{"formula": "Bi2TeS2", "sg": "Pnma", "xc": "DFT (r2SCAN)", "volume [Å³/atom]": 29}
{"formula": "La₂TiNbO₃N₃", "sg": "P2₁, monoclinic", "xc": "hybrid DFT (HSE06)", "volume [Å³/atom]": 13}
{"formula": "Be3SiP2S2", "sg": "P-4m2", "xc": "r²SCANh", "volume [Å³/atom]": 16}
{"formula": "Lu₃HfTe₄", "sg": "R3̄m, rhombohedral", "case": "spin-paired calculation", "xc": "r²SCAN+rVV10", "volume [Å³/atom]": 26}
{"formula": "PbTi₂GeW₂O₁₂", "sg": "Pc, monoclinic", "xc": "DFT (r2SCAN)", "volume [Å³/atom]": 12}
{"formula": "GePS", "sg": "Pnma", "xc": "DFT (r2SCAN)", "volume [Å³/atom]": 23}
{"formula": "La₄O₃N", "sg": "Pm3̄m, cubic", "xc": "DFT (r2SCAN)", "volume [Å³/atom]": 17}
{"formula": "pyrochlore Sm₂Zr₂O₇", "xc": "DFT (r2SCAN)", "volume [Å³/atom]": 14}
{"formula": "Sr₂HgAs₂", "sg": "Cmc2₁, orthorhombic", "xc": "r²SCAN+rVV10", "volume [Å³/atom]": 28}
{"formula": "LaZn₁₃", "sg": "Fm3̄c, cubic", "xc": "DFT (r2SCAN)", "volume [Å³/atom]": 16}
{"formula": "OsBeGe", "sg": "Fdd2, orthorhombic", "xc": "DFT (r2SCAN)", "volume [Å³/atom]": 12}
{"formula": "CaBi2O4", "sg": "P-1", "xc": "DFT (r2SCAN)", "volume [Å³/atom]": 17}